First-principles data

The I1 stacking fault on (0001) in hexagonal aluminum nitride (AlN) (space group P63mc) (3% tensile strain normal to the plane, including the work done against the constant normal stress) was studied in r²SCAN, where its expansion normal to the fault equals 0.022 Å and its step in an electron's potential energy across the fault (going towards the cation face) equals -0.208 eV.
Within r²SCAN, the intrinsic stacking fault on (111) in cubic boron arsenide (BAs) (space group F-43m) (2% biaxial tensile strain in the plane) is found to have an expansion normal to the fault of 0.057 Å and a step in an electron's potential energy across the fault (going towards the cation face) of -0.073 eV.
Within r²SCAN, the γ-surface point at 50% of the 1/3[1-100] slip vector on (0001) in a disordered hcp Ru0.667Mo0.333 alloy (no segregation) (remark: rough) is found to have an expansion normal to the fault of 0.07 Å.
Within r²SCAN, the coherent twin boundary on (111) in cubic indium antimonide (InSb) (space group F-43m) (rotation twin, 3% compression along the plane normal, enthalpy at that constant normal stress) is found to have an expansion normal to the fault of 0.016 Å and a step in an electron's potential energy across the fault (going towards the cation face) of 0.002 eV.
The inclusion of four cubically stacked layers on (0001) in hexagonal gallium nitride (GaN) (space group P63mc) (for the two interfaces together) was studied in r²SCAN, where its expansion normal to the fault equals 0.018 Å and its step in an electron's potential energy across the fault (going towards the cation face) equals -0.382 eV.
Within r²SCAN, the coherent twin boundary on (111) in cubic silicon (Si) (space group Fd-3m) (at a hole carrier density nh of 10×10^20 cm^-3) is found to have an expansion normal to the fault of 0.023 Å.
Within r²SCAN, the inclusion of four cubically stacked layers on (0001) in hexagonal zinc sulphide (ZnS) (space group P63mc) (for the two interfaces together) is found to have an expansion normal to the fault of -0.035 Å and a step in an electron's potential energy across the fault (going towards the cation face) of -0.043 eV.
Within r²SCAN, the I2 stacking fault on (0001) in hexagonal indium nitride (InN) (space group P63mc) (2% biaxial tensile strain in the plane) is found to have an expansion normal to the fault of 0.064 Å and a step in an electron's potential energy across the fault (going towards the cation face) of -0.266 eV.